Simulation summary

When the (311) surface of Cu2O (Pn-3m) (6.4 Å film) is calculated with r2SCAN+D4 (remark: doubtful: it includes the strain energy of another functional's geometry), the surface energy per unit area is 1.1 J/m^2.